formula; symmetry; case; functional; remark; result
InGaZnO4; P2/m; Au on Ga's site, with its cations ordered, net spin 0 μB at charge 0 and 1 μB at charge -1; r²SCAN + one-dimensional multiphonon theory with HSE06 coupling; such values missed their lab check badly, and real capture can be far faster; electron-capture cross section of the 0 charge state at 300 K, direct multiphonon process 1.4e-18 cm²
β-Si3N4; P63/m; P on Si's site next to interstitial H, net spin 1 μB at charge +1 and 0 μB at charge 0; DD-r²SCAN + one-dimensional multiphonon theory with HSE06 coupling; "it has rearranged away from the named sites; one charge is never the lowest (negative U); such values missed their lab check badly, and real capture can be far faster"; direct non-radiative multiphonon capture cross-section for holes at 300 K, defect initially in charge state 0 9e-17 cm²
wurtzite AlN; -; C interstitial, overall spin moment 1 μB when the defect charge is +1, 2 μB when it is 0; r²SCAN + one-dimensional multiphonon theory with HSE06 coupling; "the spin is unsure; other routes probably dominate; such values missed their lab check badly, and real capture can be far faster"; electron-capture cross section of the +1 charge state at 300 K, direct multiphonon process 7.5e-21 cm²
bixbyite In2O3; Ia-3; S on O's site, net spin 0 μB at charge +2 and 1 μB at charge +1; DD-r²SCAN + one-dimensional multiphonon theory with HSE06 coupling; "a lower electronic state was found; one charge is never the lowest (negative U); from an extrapolated curve; other routes probably dominate; such values missed their lab check badly, and real capture can be far faster"; electron-capture cross section of the +2 charge state at 300 K, direct multiphonon process 9.3e-18 cm²
monoclinic HfO2; P21/c; Ta interstitial, overall spin moment 1 μB when the defect charge is 0, 0 μB when it is -1; DD-r²SCAN + one-dimensional multiphonon theory with HSE06 coupling; such values missed their lab check badly, and real capture can be far faster; electron-capture cross section of the 0 charge state at 300 K, direct multiphonon process 1.7e-15 cm²
alpha-quartz SiO2; -; interstitial O, N↑ − N↓ equivalent to 1 μB at q = +1 and 0 μB at q = 0, higher-lying local minimum at q = +1; DD-r²SCAN + one-dimensional multiphonon theory with HSE06 coupling; such values missed their lab check badly, and real capture can be far faster; direct non-radiative multiphonon capture cross-section for holes at 300 K, defect initially in charge state 0 8.4e-17 cm²
wurtzite GaN; P63mc; As on N's site, net spin 1 μB at charge +1 and 0 μB at charge 0; r²SCAN + one-dimensional multiphonon theory with HSE06 coupling; "near or past the s-wave limit, so it only shows fast capture; such values missed their lab check badly, and real capture can be far faster"; direct non-radiative multiphonon capture cross-section for holes at 300 K, defect initially in charge state 0 9e-15 cm²
Si-I; -; As–vacancy pair, overall spin moment 1 μB when the defect charge is 0, 0 μB when it is -1; DD-r²SCAN + one-dimensional multiphonon theory with HSE06 coupling; "the spin is unsure; a lower electronic state was found; such values missed their lab check badly, and real capture can be far faster"; electron-capture cross section of the 0 charge state at 300 K, direct multiphonon process 1e-13 cm²
β-Ga2O3; C2/m; Mg on Ga's site, on the Ga site with 6 O neighbours at a mean 2.00 Å, net spin 2 μB at charge +1 and 1 μB at charge 0, in a metastable form at charge 0; HISS + one-dimensional multiphonon theory with HSE06 coupling; "the carrier changes its orbital on the way; the host also self-traps holes; near or past the s-wave limit, so it only shows fast capture; such values missed their lab check badly, and real capture can be far faster"; direct non-radiative multiphonon capture cross-section for holes at 300 K, defect initially in charge state 0 6.2e-15 cm²
alpha-Al2O3; R-3c; substitutional Pd on the Al site, overall spin moment 1 μB when the defect charge is 0, 2 μB when it is -1; HISS + one-dimensional multiphonon theory with HSE06 coupling; "from an extrapolated curve; other routes probably dominate; such values missed their lab check badly, and real capture can be far faster"; direct non-radiative multiphonon capture cross-section for holes at 300 K, defect initially in charge state -1 1.1e-23 cm²
4H-SiC; -; Ta interstitial, overall spin moment 1 μB when the defect charge is +4, 0 μB when it is +3; HSE06 + one-dimensional multiphonon theory; "the same atoms are lower as another defect; an unsure charge correction; the repulsion is overstated; depends on where the coupling is taken; such values missed their lab check badly, and real capture can be far faster"; "direct non-radiative multiphonon capture cross-section for holes at 300 K, defect initially in charge state +3 4.1e-22 cm²; direct non-radiative multiphonon capture cross-section for holes at 150 K, defect initially in charge state +3 4.8e-24 cm²; direct non-radiative multiphonon capture cross-section for holes at 450 K, defect initially in charge state +3 3.2e-21 cm²; hole capture coefficient Cp at 300 K by direct multiphonon capture, initial charge state +3 3.8e-15 cm³/s; apparent activation energy Eσ for hole capture at charge +3, from the cross-section near 300 K 0.14 eV"
C; Fd-3m; Mo on C's site, net spin 0 μB at charge +2 and 1 μB at charge +1; HSE06 + one-dimensional multiphonon theory; "the carrier changes its orbital on the way; such values missed their lab check badly, and real capture can be far faster"; "direct non-radiative multiphonon capture cross-section for holes at 300 K, defect initially in charge state +1 2.5e-23 cm²; direct non-radiative multiphonon capture cross-section for holes at 450 K, defect initially in charge state +1 2.2e-21 cm²; hole capture coefficient Cp at 300 K by direct multiphonon capture, initial charge state +1 3.7e-16 cm³/s; apparent activation energy Eσ for hole capture at charge +1, from the cross-section near 300 K 0.34 eV"
monoclinic ZrO2; P21/c; vacancy of Zr, net spin 1 μB at charge -1 and 0 μB at charge -2, in a metastable form at charge -1; HSE06 + one-dimensional multiphonon theory; "one charge is never the lowest (negative U); the host also self-traps holes; from an extrapolated curve; near or past the s-wave limit, so it only shows fast capture; such values missed their lab check badly, and real capture can be far faster"; "direct non-radiative multiphonon capture cross-section for holes at 300 K, defect initially in charge state -2 1.5e-14 cm²; direct non-radiative multiphonon capture cross-section for holes at 150 K, defect initially in charge state -2 2.1e-14 cm²; direct non-radiative multiphonon capture cross-section for holes at 450 K, defect initially in charge state -2 1.4e-14 cm²; hole capture coefficient Cp at 300 K by direct multiphonon capture, initial charge state -2 9.8e-08 cm³/s; apparent activation energy Eσ for hole capture at charge -2, from the cross-section near 300 K -0.01 eV"
periclase (MgO); -; substitutional S on the O site, overall spin moment 1 μB when the defect charge is +1, 0 μB when it is 0; r²SCAN + one-dimensional multiphonon theory with HSE06 coupling; "from an extrapolated curve; such values missed their lab check badly, and real capture can be far faster"; direct non-radiative multiphonon capture cross-section for holes at 300 K, defect initially in charge state 0 2e-16 cm²
zinc-blende InP; F-43m; P-site vacancy, overall spin moment 0 μB when the defect charge is +3, 1 μB when it is +2; DD-r²SCAN + one-dimensional multiphonon theory with HSE06 coupling; "one charge is never the lowest (negative U); other routes probably dominate; such values missed their lab check badly, and real capture can be far faster"; direct non-radiative multiphonon capture cross-section for holes at 300 K, defect initially in charge state +2 3e-19 cm²
wurtzite ZnO; -; substitutional Ag on the Zn site, overall spin moment 1 μB when the defect charge is 0, 0 μB when it is -1; HISS + one-dimensional multiphonon theory with HSE06 coupling; "depends on where the coupling is taken; such values missed their lab check badly, and real capture can be far faster"; electron-capture cross section of the 0 charge state at 300 K, direct multiphonon process 9.5e-19 cm²
HfZrO4; Pc; W on Hf's site, net spin 0 μB at charge +2 and 1 μB at charge +1; HISS + one-dimensional multiphonon theory with HSE06 coupling; "from an extrapolated curve; other routes probably dominate; such values missed their lab check badly, and real capture can be far faster"; electron-capture cross section of the +2 charge state at 300 K, direct multiphonon process 1.7e-23 cm²